DFT results

compound; space group; system; functional; result
barium lanthanum gallium arsenide BaLa2Ga2As4; #2; -; r2SCAN; "theoretical density 5.63 g/cc; cohesive energy of the solid 4.24 eV/atom"
MnFeAl2; P4/mmm; no spin; r2SCAN; "theoretical density 5.81 g/cc; cohesive energy of the solid 3.72 eV/atom; DOS at EF 1.558 per eV per atom"
MnCo2CuInSi; #160; -; r2SCAN; V/N 13.5 Å³ per atom
tellurium disulfide (TeS2); #5; -; r2SCAN+rVV10; computed energy band gap 1.31 eV